Calculated properties

| Compound | Symmetry | Case | Theory | Calculated lowest direct band-gap energy E_dir [eV] |
|---|---|---|---|---|
| cubic ruthenium monosilicide | P213, cubic | at the lattice parameters of CoSi | DFT (r2SCAN) | 0.328 |
| CuPt-ordered GaAlAs2 | - | - | GW (G0W0@PBE) | 1.478 |
| monoclinic tin(IV) chloride | P2/c, monoclinic | +0.8% (001) biaxial strain | r2SCAN+D3(BJ) | 2.931 |
| zinc-blende SiGe | F-43m, cubic | - | DFT-PBEsol | 1.577 |